First-principles data

[r²SCAN] Heusler Co2MnGa (space group Fm-3m): compression modulus = 185 GPa
[SG4] ScAl3N4 (space group P-43m, no. 215): compression modulus = 186 GPa
[r²SCAN] PdPb (space group Cmcm): compression modulus = 93 GPa
[PBEsol] Sr4Al5Sn (space group Amm2, no. 38), on the lattice of Sr4Al5Ga: compression modulus = 42 GPa
[r²SCAN] RbCaSbI6 (space group P312): compression modulus = 10 GPa
[LDA] PbO (space group P6_3mc, no. 186): compression modulus = 37 GPa; vs lab value: PbO (phase not stated): bulk modulus = 23.1 GPa
[PBEsol] NiAgAu2In2 (space group P3m1, no. 156): compression modulus = 117 GPa
[PBEsol] GeSi5C6 (space group P-4m2, no. 115), on the lattice of SnSi5C6: compression modulus = 174 GPa
[PET-MAD-S 1.6 (machine-learned potential)] BaTiP2 (space group R-3m): compression modulus = 74 GPa
[PET-OMAD-S (machine-learned potential)] BeHgGe2As4 (space group P1, no. 1): compression modulus = 64 GPa
[PET-OMat-S (machine-learned potential)] NiS2O7 (space group P-1, no. 2): compression modulus = 43 GPa
[MACE-MPA-0 (machine-learned potential)] Pt2NiAuAl6 (space group P3m1, no. 156): compression modulus = 144 GPa
[PET-OMat-S (machine-learned potential)] FeCo2Rh (space group Pnma, no. 62): compression modulus = 14 GPa
[r²SCAN] MgTi3Ni4 (space group R-3m, no. 166): compression modulus = 145 GPa
[PBEsol] CaAu5Pb2 (space group Immm, no. 71): compression modulus = 73 GPa
[PBEsol] SrPbO3 (space group Pm-3m, no. 221): compression modulus = 121 GPa
[PET-OMat-S (machine-learned potential)] LaIr2AsSi (space group I4mm, no. 107): compression modulus = 132 GPa
[r²SCAN] Mg3Cd3S4Se2 (space group P3m1, no. 156), on the lattice of Mg3Zn3S4Se2: compression modulus = 94 GPa
[WC] SrLiP (space group P6_3/mmc, no. 194), on the lattice of SrLiAs: compression modulus = 36 GPa
[vdW-DF3-opt1] HgAsP (space group P3m1, no. 156): compression modulus = 23 GPa
[PET-OMat-S (machine-learned potential)] Cu5In2 (space group Cccm, no. 66): compression modulus = 94 GPa
[MACE-MPA-0 (machine-learned potential)] Mn4GeC2As (space group P-6m2): compression modulus = 73 GPa
[PBEsol] Nb2Ir2GaBi (space group I-42d, no. 122): compression modulus = 179 GPa
[MACE-MPA-0 (machine-learned potential)] MgMn2HfO6 (space group R3, no. 146): compression modulus = 146 GPa